Computed values

PBE+U predicts that NaBaCo2F7 (space group Imma) has a cell parameter a of 7.619 angstrom, a b-axis lattice constant of 7.852 angstrom and a c of 10.81 angstrom.

PBEsol predicts that C14 ZrMn2 (space group P63/mmc) (spins ferromagnetic) has a cell parameter a of 4.859 angstrom, a c of 8.097 angstrom, a ρ of 8.068 g/cm3 and a mean distance to the closest neighbouring atom of 2.556 angstrom. Measurements on ZrMn2 (MgZn2 type (C14), P63/mmc) find a = 5.019 Å (X-ray diffraction).